{"formula": "Ni-Cu-Al compound NiCuAl₃", "sg": "P3m1, #156", "xc": "DFT-PBE", "average volume per atom [Å^3/atom]": 14.4}
{"formula": "ruthenium nickel tin silicide RuNiSnSi", "sg": "Pmn2₁, #31", "xc": "DFT-PBE", "average volume per atom [Å^3/atom]": 16.0}